Calculated properties

La2ScRh4P3 (#115), neutral La self-interstitial, 30-atom cell, from the pure elements | r²SCAN+D3(BJ) | formation energy 4.77 eV
RhIn2 (#123), Co-for-Rh substitution, 1 in 8 | GGA-PBEsol | substitutional energy 0.98 eV
ordered Sn0.0625Ge0.0625Si0.875 (#160), neutral missing Si atom (site 14 of 14), 48-atom cell, from the pure elements | r2SCAN meta-GGA | formation energy 1.74 eV
Ba4CaF10 (I4/m), neutral Ca-on-Ba antisite, 30-atom cell, from the pure elements | SevenNet-l3i5 (machine-learned potential) | formation energy 0.30 eV